According to r2SCAN+rVV10, an N-vacancy–H complex near the interface of h-BN on a single WSe2 layer (1.9 Å into the h-BN from interface 1) (remark: one site in one model; includes a wider rearrangement of the stack; its depth differs with its charge; not checked against measurements) has a binding energy (positive if bound) relative to interstitial H 3.3 Å into the h-BN (Fermi level at the VBM of monolayer WSe2) of 0.75 eV, a binding energy (positive if bound) relative to interstitial H 3.3 Å into the h-BN (Fermi level at mid-gap of monolayer WSe2) of 2.16 eV and a binding energy (positive if bound) relative to interstitial H 3.3 Å into the h-BN (Fermi level at the CBM of monolayer WSe2) of 3.12 eV.